We ran LAK on trigonal GeSiC2 [P3m1] (P3m1 chemical order, 12% hetero-pairs) (remark: doubtful: it includes the strain energy of another functional's geometry) and found that its enthalpy of formation is 0.1 eV/atom.

We ran SCAN on HfZrAs2P2 [Pm] (+1.2% uniaxial strain along [100]) and found that its calculated band gap is 0.0 eV.